Computed values

When Cu5Co3 in #166 is calculated with PBEsol (remark: the magnetic order is undecided), the largest local moment is 1.58 μB, the magnetisation μ0M is 0.21 T, the modulus of the electron spin polarization P(EF) is 25 % and the energetic preference for ferromagnetism over the lowest-lying alternative ordering is -3 meV per magnetic atom.
When the (201) face of skutterudite-type FeAs3 is calculated with r2SCAN, the surface energy is 1.03 J/m².
When Bi2PbAg2Sr2Ra2Te6 in #166 is calculated with r2SCAN+rVV10, the volume per atom is 37.1 Å^3/atom.
When Ag2OF in C2/m is calculated with r2SCAN, the volume per atom is 14.0 Å^3/atom.
When Cu3Nd2O6 in #12 is calculated with a learned potential, on a structure that the potential relaxed and DFT didn't, the MLIP-relaxed volume (no DFT relaxation) is 12.14 Å^3/atom, the formation energy from a machine-learning potential on its own relaxed structure without DFT relaxation is -2.101 eV atom⁻¹ and the MLIP energy above competing phases (MLIP-relaxed structure, no DFT relaxation) is 49 meV atom⁻¹.
We ran r2SCAN on In3SnO6 in R-3 and found that its ρ is 6.88 g/cm3, its decomposition energy (negative if stable) is 107 meV atom⁻¹, its cohesive energy (E_coh) is 4.45 eV atom⁻¹ and its density of states at the Fermi level is 0.09 per eV per atom.
When La2Pd2S5 in P42/m is calculated with r2SCAN+rVV10, the enthalpy of formation is -1.59 eV atom⁻¹.
When Pd2NpSb in #8 is calculated with r2SCAN+rVV10, the volume per atom is 21.0 Å^3/atom.